fluorite-type SrCl$_{2}$ (space group Fm$\bar{3}$m, #225); DFT-PBE; static dielectric constant ε$_{0}$: 8.5 [expt.: static permittivity 9.19 (298 K)]
Ca$_{2}$NH (space group P$\bar{3}$m1, #164), under +1.5% shear between [11$\bar{2}$0] and [1$\bar{1}$00]; DFT-PBE; ⟨d$_{NN}$⟩: 2.468 Å; distance from hydrogen to the closest atom in its first coordination shell: 2.707 Å; longest center-to-vertex distance in the H coordination polyhedron: 2.728 Å
LuMn$_{2}$O$_{4}$ (space group I4$_{1}$/a, #88); PBE+U; a-axis lattice constant: 5.658 Å; c: 9.735 Å
EuNi$_{4}$C (space group P6/mmm, #191); PBE+U; net magnetic moment μ: 1.13 μ_B/atom